{"compound": "LiYPo2", "space_group": "R-3m", "system": "neutral Y vacancy, 28-atom cell", "method": "r2SCAN", "maximum atom-resolved spin moment [Bohr magnetons]": 0.094}
{"compound": "Ba2CuP2O8", "system": "(001) film, about 13 Å thick", "method": "EV93", "remark": "not the ground state", "maximum atom-resolved spin moment [Bohr magnetons]": 0.627}
{"compound": "monoclinic ZnMgSSe", "space_group": "Cm", "system": "point defect P(Se) (next to 4 Zn), 11.1% P substitution", "method": "mTASK", "maximum atom-resolved spin moment [Bohr magnetons]": 0.220}
{"compound": "monoclinic Li3H3N2", "space_group": "Pm", "system": "point defect S(N) (4-fold site), on 1 of 8 sublattice sites", "method": "mBJ", "maximum atom-resolved spin moment [Bohr magnetons]": 0.046}
{"compound": "FrRb3Te2", "space_group": "P-4m2", "system": "P substituting for Te, 1 in 8", "method": "DD-PBE0", "remark": "doubtful: differences from other cells or methods may come from unequal k-meshes, smearings or other settings", "maximum atom-resolved spin moment [Bohr magnetons]": 0.325}
{"compound": "orthorhombic Al2CoTeO8", "space_group": "Cmmm", "system": "(100) surface plane, 9.2-Å-thick slab", "method": "HSE12s", "maximum atom-resolved spin moment [Bohr magnetons]": 2.597}
{"compound": "cubic Gd2CaO4", "space_group": "Fd-3m", "method": "r2SCAN", "maximum atom-resolved spin moment [Bohr magnetons]": 6.919}
{"compound": "orthorhombic CuBa2F6", "space_group": "Cmce", "method": "BLYP", "maximum atom-resolved spin moment [Bohr magnetons]": 0.677}
{"compound": "monoclinic GaNaK2I4", "space_group": "P2/m", "system": "point defect Se(I) (next to 2 Ga, 3 K and 1 Na), 6.25% Se substitution", "method": "PBEsol", "remark": "doubtful: the cell's symmetry or starting geometry may have kept it from a lower structure", "maximum atom-resolved spin moment [Bohr magnetons]": 0.183}
{"compound": "monoclinic SmCa4B3O10", "space_group": "Cm", "system": "point defect Sr(Ca) (site 1 of 2), on 1 of 8 sublattice sites", "method": "r2SCAN", "remark": "doubtful: the cells may be in different spin or electronic states, so their differences needn't come from the stated change", "maximum atom-resolved spin moment [Bohr magnetons]": 4.855}
{"compound": "MnSn4Te4Se", "space_group": "I4", "method": "HSE06", "maximum atom-resolved spin moment [Bohr magnetons]": 4.493}
{"compound": "monoclinic NbOI3 (niobium oxide triiodide)", "space_group": "C2", "system": "point defect Mo(Nb), on 1 of 6 sublattice sites", "method": "HSE06", "remark": "doubtful: the result may have an error that comes from the set-up or the analysis", "maximum atom-resolved spin moment [Bohr magnetons]": 0.495}